Computed values

Within AM05, Y2Sc3N5 (R-3m) is found to have an energy of formation of -2.1 eV/atom.
tetragonal YTaCu2Si4 (yttrium tantalum copper silicide) (P4mm, No. 99) was studied in rSCAN (remark: doubtful: it includes the strain energy of another functional's geometry), where its energy of formation equals -0.4 eV/atom.
hexagonal V2SiN2S2 (P-6m2, No. 187) was studied in MACE-MPA-0 (machine-learned potential), where its energy of formation equals -0.8 eV/atom.
Sr2SnTiO6 (Amm2) was studied in r2SCAN (remark: doubtful: it includes the strain energy of another functional's geometry), where its energy of formation equals -3.0 eV/atom.
Within PET-MAD-S 1.6 (machine-learned potential), trigonal BeZnSeTe (P3m1, No. 156) is found to have an energy of formation of -0.6 eV/atom.
hexagonal ordered W0.5Mo0.5PI (P-6m2, No. 187) was studied in r²SCAN+rVV10 (remark: doubtful: it includes the strain energy of another functional's geometry), where its energy of formation equals 0.2 eV/atom.
Within PBE, HgZn3Te4 (P3m1) is found to have an energy of formation of -0.3 eV/atom.
trigonal Rb2ZnCuCl6 (rubidium zinc copper chloride) (P-3m1, No. 164) was studied in PBEsol, where its energy of formation equals -1.3 eV/atom.
Within r²SCAN+rVV10, TaSnPt2S8 (P2/m) (remark: doubtful: it includes the strain energy of another functional's geometry) is found to have an energy of formation of -0.6 eV/atom.
Within PBEsol+D3(BJ), cubic Ca3PI3 (Pm-3m, No. 221) (remark: doubtful: it includes the strain energy of another functional's geometry) is found to have an energy of formation of -1.7 eV/atom.
monoclinic ordered Hf0.5Zr0.25Ti0.25N (P2/m, No. 10) was studied in PBEsol, where its energy of formation equals -1.9 eV/atom.
Within PBE+D3(BJ), rhombohedral NiBrI (R3m, No. 160) is found to have an energy of formation of -0.5 eV/atom.
Within r2SCAN, Hf2SnSe6 (Immm) (remark: doubtful: it includes the strain energy of another functional's geometry) is found to have an energy of formation of -0.8 eV/atom.
hexagonal LiNbBr3 (lithium niobium bromide) (P63/mmc, No. 194) was studied in r2SCAN, where its energy of formation equals -1.0 eV/atom.
Within r2SCAN, monoclinic ordered Si0.5Ge2.5P4 (Pm, No. 6) is found to have an energy of formation of 0.2 eV/atom.
Within MACE-MPA-0 (machine-learned potential), orthorhombic RuNbO4 (ruthenium niobium oxide) (Cmmm, No. 65) is found to have an energy of formation of -1.9 eV/atom.
Within LAK, Mg5Hg (P2/m) (remark: doubtful: it includes the strain energy of another functional's geometry) is found to have an energy of formation of 0.0 eV/atom.
Within PBEsol, monoclinic ordered Al2.5In0.5GaNAs3 (Pm, No. 6) is found to have an energy of formation of -0.4 eV/atom.
Pb2SSe (C2/m) was studied in PBE (remark: doubtful: it includes the strain energy of another functional's geometry), where its energy of formation equals -0.6 eV/atom.
Within LAK, rhombohedral IrCu intermetallic (R-3m, No. 166) is found to have an energy of formation of 0.0 eV/atom.
rhombohedral Mg2AsI (R3m, No. 160) was studied in LDA (remark: doubtful: it includes the strain energy of another functional's geometry), where its energy of formation equals -0.7 eV/atom.
Within PW91, hexagonal NaCuGa2O4 (sodium copper gallium oxide) (P-6m2, No. 187) (remark: doubtful: it includes the strain energy of another functional's geometry) is found to have an energy of formation of -1.5 eV/atom.
monoclinic LaYCo4P4 (lanthanum yttrium cobalt phosphide) (C2/m, No. 12) was studied in SevenNet-0 (machine-learned potential), where its energy of formation equals -1.0 eV/atom.
monoclinic NaLi2F3 (sodium lithium fluoride) (P2/m, No. 10) was studied in r2SCAN (remark: doubtful: it includes the strain energy of another functional's geometry), where its energy of formation equals -3.0 eV/atom.